First-principles data

| Formula | Symmetry | Case | Theory | Remark | Result |
|---|---|---|---|---|---|
| Bi4Au3Nd3 | I-43d, cubic | Au-197 Mossbauer data | r2SCAN+rVV10 | - | gold quadrupole splitting Δ -0.12 mm/s; Vzz(Au) -1.10 ×10²¹ V/m²; EFG asymmetry (Au) 0.00 |
| Ti3Te | Pm-3m, cubic | - | r2SCAN | The state that began with all its spins parallel has lost its moments, and lies 4.4 meV per spin above this order in r2SCAN, which is far less than parallel spins do in the model. So its spins don't follow the model, and none of these values can be relied on | Curie-Weiss temperature θCW -53 K |
| Ir2LaP2 | I4/mmm, tetragonal | - | r2SCAN | - | Ir quadrupolar coupling constant CQ (absolute value) 113 MHz; highest Ir NQR frequency 56.4 MHz |
| VAlO3 | P1, triclinic | - | r2SCAN | - | Curie-Weiss temperature θCW -78 K |
| IrNa2K3O6 | C2/m, monoclinic | - | r2SCAN | - | Vzz(Ir) 5.83 ×10²¹ V/m²; EFG asymmetry (Ir) 0.76 |
| Al2Nb3C | P4132, cubic | neutral Nb monovacancy, niobium-rich environment | r2SCAN | - | formation enthalpy 4.0 eV |
| ScHf2Pt9 | P4/mmm | - | r2SCAN | - | Vzz(Hf) -0.81 ×10²¹ V/m² |
| Sb2Se3(101) grown on Cu3NbS4(110) | - | - | r2SCAN+rVV10 | - | ideal work of separation 0.27 J m⁻²; potential step due to the interface dipole -1.93 eV |
| AgKSe | P4/nmm, tetragonal | - | GW (G0W0 from r2SCAN) | - | calculated Eg^dir 1.86 eV; calculated band gap with SOC 1.78 eV; calculated Eg^dir (with SOC) 1.78 eV |
| Na3AgO2 | Ibam | Ho on Na's site, site 4a at 0 0 0.25, in the growth that favours it most | r2SCAN with HSE06 band edges | further charges may be stable | E_form at the VBM (q = +2) 1.19 eV |
| PdNi9Cr2 | P4/mmm, tetragonal | - | r2SCAN + spin-orbit coupling | - | orbital moment per Cr atom (M ∥ c) 0.005 μB; orbital moment per Pd atom (M ∥ c) 0.029 μB; orbital moment μL of Cr for spins parallel to the a axis 0.006 μB; orbital moment μL of Pd for spins parallel to the a axis 0.028 μB |
| Pb3La5P | P63/mcm, hexagonal | hole-type charge carriers | r2SCAN + spin-orbit coupling | The undoped crystal's own electrons and holes change the coefficient by 10 μV/K or more up to 10²⁰ per cm³ at 300 K, up to 10²¹ at 600 K and up to 10²¹ at 900 K, and the second set's often at heavier doping and lower temperature too. Those values, of which some even have their sign reversed, hang on the gap, and on giving electrons and holes the same relaxation time. r2SCAN can close a real gap | peak thermoelectric power factor per relaxation time at 900 K 1.1 ×10¹⁰ W/(m K² s) |